Ti3Au (space group P4/mmm) (+2% biaxial strain in the (001) plane) was studied in HSE12s, where its lowest Γ-point phonon frequency excluding acoustic modes (imaginary reported as negative) equals 98.17 cm-1.
trigonal zirconium titanium nickel silicide (ZrTi$_{2}$Ni$_{3}$Si$_{3}$) (space group P3m1) ((0001)-plane biaxial strain: +1.5%) was studied in PBEsol, where its lowest Γ-point phonon frequency excluding acoustic modes (imaginary reported as negative) equals 117.2 cm-1.
Sr2ScLaIr (space group P4/mmm) was studied in PBEsol, where its lowest Γ-point phonon frequency excluding acoustic modes (imaginary reported as negative) equals 51.70 cm-1.
In experiments on MgO (Fm-3m), the refractive index is 1.7366 (at 589 nm, isotropic). In experiments on MgO (cubic, Fm-3m), the electronic permittivity is 2.964. Within PBEsol, rhombohedral magnesium oxide (MgO) (space group R3m) is found to have a lowest Γ-point phonon frequency excluding acoustic modes (imaginary reported as negative) of 115.8 cm-1, a direction-averaged optical dielectric constant of 3.089, a long-wavelength refractive index n$_{∞}$ averaged over polarisation directions of 1.758 and an optical anisotropy Δn (n$_{e}$ − n$_{o}$) of 0.012.
Within PBEsol, MgTlO6Br (space group P312) is found to have a lowest Γ-point phonon frequency excluding acoustic modes (imaginary reported as negative) of 71.86 cm-1.
Within rVV10, rhombohedral scandium iodide (ScI$_{3}$) (space group R$\bar{3}$) (biaxially strained by +3% in the (0001) plane, cell otherwise fixed) is found to have a lowest Γ-point phonon frequency excluding acoustic modes (imaginary reported as negative) of 40.81 cm-1.
GePb2Te3 (space group P-3m1) (at 2 GPa) was studied in PBEsol, where its lowest Γ-point phonon frequency excluding acoustic modes (imaginary reported as negative) equals 48.54 cm-1.
Within PBEsol, monoclinic strontium lanthanum tantalum oxide (Sr$_{2}$LaTaO$_{6}$) (space group C2/m) is found to have a lowest Γ-point phonon frequency excluding acoustic modes (imaginary reported as negative) of 31.37 cm-1, a direction-averaged optical dielectric constant of 4.493 and a long-wavelength refractive index n$_{∞}$ averaged over polarisation directions of 2.120.
Within SevenNet-0 (machine-learned potential), tetragonal Sr-Sc-Pt-Zn compound SrScPt$_{2}$Zn (space group I$\bar{4}$m2) is found to have a lowest Γ-point phonon frequency excluding acoustic modes (imaginary reported as negative) of 65.19 cm-1.
Within PBEsol, TiAlSi (space group P-62m) is found to have a lowest Γ-point phonon frequency excluding acoustic modes (imaginary reported as negative) of 165.2 cm-1, an ab-plane electron-phonon resistivity at 300 K of 77.70 uOhm cm, a phonon contribution to the c-axis resistivity at 300 K of 52.15 uOhm cm, a λ$_{ep}$ of 0.742 and an electronic MFP λ$_{e}$ (T = 300 K) of 3.126 nm.
Within PBEsol, cubic perovskite BaMoO$_{3}$ (space group Pm$\bar{3}$m) (uniaxial strain ε = +1% along [001]) is found to have a lowest Γ-point phonon frequency excluding acoustic modes (imaginary reported as negative) of 137.1 cm-1.
orthorhombic Ga$_{2}$Al$_{2}$As$_{3}$Sb (space group Cmm2) (uniaxial strain ε = +1% along [010]) was studied in r2SCAN, where its lowest Γ-point phonon frequency excluding acoustic modes (imaginary reported as negative) equals 73.57 cm-1.